Calculated properties

Q: What does GGA-PBEsol give for C4 Nb3 Ti1 in Pm-3m?
A: The DOS near EF (about ±0.4 eV) is 0.335 states/eV per atom and the maximum phonon frequency at Γ (simulation cell) is 616.6 cm-1.

Q: What does DFT-LDA give for L12 TaRh3 in Pm-3m?
A: The DOS near EF (about ±0.4 eV) is 0.580 states/eV per atom, the G_Hill is 177.8 GPa, the E_Hill is 447.3 GPa, the C11 is 484.2 GPa, the C12 is 220.4 GPa and the C44 is 217.1 GPa.

Q: What does r²SCAN give for Mg3 Pb1 Se4 in Pm-3m?
A: The DOS near EF (about ±0.4 eV) is 0.025 states/eV per atom and the mixing energy relative to PbSe and MgSe in the Fm-3m structure is 130.3 meV atom⁻¹.

Q: What does GGA-PBE give for hcp Ti?
A: The DOS near EF (about ±0.4 eV) is 1.255 states/eV per atom.

Q: What does SCAN give for ScCo2Si2 in I4/mmm?
A: The DOS near EF (about ±0.4 eV) is 0.429 states/eV per atom.

Task: estimate the GGA-PBEsol result for RuC2 in Pmmn.
Answer: DOS near EF (about ±0.4 eV) 0.512 states/eV per atom, G_Hill 86.86 GPa, E_Hill 224.8 GPa, maximum phonon frequency at Γ (simulation cell) 1442 cm-1, polarization-averaged intraband plasma energy 4.535 eV and product of resistivity and electron mean free path, averaged over directions 9.905 10⁻¹⁶ Ω m²

Q: What does GGA-PBE give for Sn in Cmce?
A: The DOS near EF (about ±0.4 eV) is 0.509 states/eV per atom.

Task: estimate the GGA-PBEsol result for pyrite-type AuSb2 (at 8 GPa).
Answer: DOS near EF (about ±0.4 eV) 0.381 states/eV per atom, G_Hill 33.87 GPa, E_Hill 93.30 GPa, C11 186.3 GPa, C12 97.04 GPa and C44 28.13 GPa

Task: estimate the GGA-PBEsol result for Mg4Ag3PdSb4 in P-43m (remark: doubtful).
Answer: DOS near EF (about ±0.4 eV) 0.182 states/eV per atom

Task: estimate the SCAN result for In in Cmce.
Answer: DOS near EF (about ±0.4 eV) 0.257 states/eV per atom

Task: estimate the DFT-LDA result for ZnCd3O4 in Pm-3m (remark: doubtful).
Answer: DOS near EF (about ±0.4 eV) 0.041 states/eV per atom

Q: What does TPSS give for TiRu in R-3m?
A: The DOS near EF (about ±0.4 eV) is 0.286 states/eV per atom.